Calculated properties

With PBEsol, we obtain for PdCrAs (No. 189) a net spin moment of 0.97 μB/atom.

With PET-OMat-S (machine-learned potential), we obtain for PtFeTiLi (No. 216) a longitudinal sound velocity vl (polycrystalline) of 4.018 km s⁻¹, a polycrystalline transverse sound velocity of 2.066 km s⁻¹ and a Debye temperature ΘD from the average sound velocity of 290.6 K.